DFT results

We ran r2SCAN meta-GGA on Nb2Co2AlBi (I-42d) (at 600 K) and found that its lattice thermal conductivity within one 100 nm grain (a) is 4.3 W/(m K), its lattice thermal conductivity within one 100 nm grain (b) is 4.3 W/(m K) and its lattice thermal conductivity within one 100 nm grain (c) is 2.9 W/(m K).
When CoTeO3 (Pnma, orthorhombic) (at 600 K) is calculated with r2SCAN+U, the lattice thermal conductivity within one 100 nm grain (a) is 1.6 W/(m K), the lattice thermal conductivity within one 100 nm grain (b) is 2.1 W/(m K) and the lattice thermal conductivity within one 100 nm grain (c) is 1.5 W/(m K).
We ran r2SCAN+U on GaNiCuF6 (P-31c, trigonal) (at 300 K) and found that its lattice thermal conductivity within one 100 nm grain (a) is 2.3 W/(m K), its lattice thermal conductivity within one 100 nm grain (b) is 2.3 W/(m K) and its lattice thermal conductivity within one 100 nm grain (c) is 0.97 W/(m K).
We ran r2SCAN+U on FeVO4 (Cmcm) (at 600 K) and found that its lattice thermal conductivity within one 100 nm grain (a) is 4.7 W/(m K), its lattice thermal conductivity within one 100 nm grain (b) is 3.6 W/(m K) and its lattice thermal conductivity within one 100 nm grain (c) is 3.9 W/(m K).
When Sn3TeSe8 (R-3m, rhombohedral) (at 300 K) is calculated with r2SCAN+rVV10, the lattice thermal conductivity within one 100 nm grain (a) is 3.9 W/(m K), the lattice thermal conductivity within one 100 nm grain (b) is 3.9 W/(m K) and the lattice thermal conductivity within one 100 nm grain (c) is 0.59 W/(m K).
When wurtzite-derived TiZnN2 (at 300 K) is calculated with r2SCAN meta-GGA, the lattice thermal conductivity within one 100 nm grain (a) is 9.1 W/(m K), the lattice thermal conductivity within one 100 nm grain (b) is 8.9 W/(m K) and the lattice thermal conductivity within one 100 nm grain (c) is 10 W/(m K).
When Nb3LaSr3O12 (R3, rhombohedral) (at 300 K) is calculated with r2SCAN meta-GGA, the lattice thermal conductivity within one 100 nm grain (a) is 2.0 W/(m K), the lattice thermal conductivity within one 100 nm grain (b) is 2.0 W/(m K) and the lattice thermal conductivity within one 100 nm grain (c) is 1.4 W/(m K).
We ran r2SCAN meta-GGA on VSrTeO6 (P312, trigonal) (at 300 K) and found that its lattice thermal conductivity within one 100 nm grain (a) is 3.0 W/(m K), its lattice thermal conductivity within one 100 nm grain (b) is 3.0 W/(m K) and its lattice thermal conductivity within one 100 nm grain (c) is 1.8 W/(m K).